{"formula": "GaCuTa", "sg": "Cmcm", "xc": "r²SCAN", "volume [Å³/atom]": 14.2}
{"formula": "CaHfS3", "sg": "Pnma", "xc": "r²SCAN", "volume [Å³/atom]": 21.9}